Simulation summary

rock-salt InP, uniaxially strained by +2.4% along [110] by GAM (remark: doubtful) → E_strained − E_unstrained 3.779 meV/atom
calcium iron antimonide (CaFe4Sb12) (Im-3) by PBEsol (remark: doubtful: the average over energy may be far from the value at the Fermi level itself, and can even change the other way) → density of electronic states g(E) within roughly 0.4 eV on either side of the Fermi level 0.718 states/eV per atom
BaAg2SiSe2Te2 (Fmm2), uniaxially strained by +3% along [001] by HSE06 → calculated lowest direct bandgap 1.578 eV, E_strained − E_unstrained 1.617 meV/atom, stress along the uniaxial loading direction (positive for tension) 0.571 GPa
lead mercury selenide (Pb4HgSe5) (I4/mmm) by PBEsol → density of electronic states g(E) within roughly 0.2 eV on either side of the Fermi level 0.089 states/eV per atom
Mg-La-Al compound Mg4LaAl3 (P4/mmm) by r2SCAN+SOC → volume 24.1 Å³ per atom
lead zirconium titanium oxide (Pb2ZrTiO6) (Pmm2), under biaxial strain of -1.5% in the (001) plane by r2SCAN+rVV10 (remark: doubtful) → electron effective mass m* 1.14 m₀
HgZn3Se3Te (R3m) by r2SCAN → heat of formation -0.61 eV per atom
zinc manganese oxide (Zn6MnO8) (Fm-3m) by MACE-MPA-0 (machine-learned potential) → volume 10.7 Å³ per atom
zinc oxide (ZnO) (P3m1), under biaxial strain of +3.6% in the (0001) plane by HSE06 → reflectivity R(λ = 589 nm) 12.15 %, RI at 589 nm 2.070, k at 589 nm 0.001, RI at 193 nm 1.907, k at 193 nm 0.373; vs expt.: unstrained ZnO (wurtzite, P63mc): refractive index = 2.029 (one of two listed values)
lead yttrium niobium oxide (Pb2YNbO6) (C2/m), under biaxial strain of +2.4% in the (001) plane by HSE06 → longest Y–neighbour distance in the first coordination sphere 2.275 Å, εzz (z normal to the (001) plane) -2.736 %
V2CoNiSi2 (P-4m2), -1% biaxial strain in the (001) plane by AM05 → calculated Eg 0.00 eV
Hf-Ni-Zn-Al compound Hf2Ni4ZnAl (P-3m1) by SevenNet-0 (machine-learned potential) → Hill-averaged shear modulus GH 36.73 GPa, Young's modulus (Voigt–Reuss–Hill average) 102.3 GPa, elastic tensor component C11 203.6 GPa, elastic tensor component C12 138.5 GPa, elastic tensor component C13 126.9 GPa, elastic tensor component C33 236.4 GPa
CuNi5Al2 (I4/mmm) by PBEsol → volume 11.0 Å³ per atom
Li3NbS2Se2 (Cc) by PBE0 (remark: doubtful: it includes the strain energy of another functional's geometry) → ΔE relative to the Cmm2 configuration 0.985 meV/atom
chromium nickel fluoride (CrNiF6) (R-3), under biaxial strain of -2% in the (0001) plane by LDA (remark: doubtful: the run may have ended in a false, metastable or unconverged electronic or spin state) → maximum atom-resolved spin moment 0.000 μB
CoIr4Zn (P4/mmm) by rVV10 → density of electronic states g(E) within roughly 0.2 eV on either side of the Fermi level 1.052 states/eV per atom, spin polarization near the Fermi level 0.81 %, Hill-averaged shear modulus GH 124.0 GPa, Young's modulus (Voigt–Reuss–Hill average) 317.6 GPa, elastic tensor component C11 473.7 GPa, elastic tensor component C12 122.6 GPa